crystal & case & functional & remark & result \\
\hline
gas-phase reaction Ti(NMe2)3(StBu) → Ti(NMe2)3(SH) + Me2C=CH2 & - & PBE0-D3(BJ) & not checked against measurements & reaction enthalpy at 298 K 71.4 kJ/mol; reaction entropy at 298 K and 1 bar 200 J/(mol K) \\
gas-phase reaction Al(CH3CH(CH2)CH3)2Cp → AlCp + CH3CH(CH3)CH2CH2CH(CH3)CH3 & - & ωB97M-V//PBE0-D3(BJ) & not checked against measurements & reaction enthalpy at 298 K 28.5 kJ/mol \\
gas-phase abstraction Rh(Me-amd)(CO)2 + OH → Rh(CH3NC(CH2)NCH3)(CO)2 + H2O & Me-amd: N,N'-dimethylacetamidinate & PBE0-D3(BJ)//ωB97X-D3(BJ) & the same calculation in ωB97M-V missed its lab check on transition metals' reaction enthalpies & reaction enthalpy at 298 K -90.5 kJ/mol \\
the gas-phase ligand exchange Al(CH3)2Cl + SiH3N(CH3)2 → Al(N(CH3)2)(CH3)Cl + SiH3CH3 & - & r2SCAN-D4//ωB97X-D3(BJ) & not checked against measurements & reaction enthalpy at 298 K -46.2 kJ/mol \\